First-principles data

Formula, Functional, Heat of formation [eV/atom]
beta-gallium dibromide, r2SCAN+rVV10, -0.81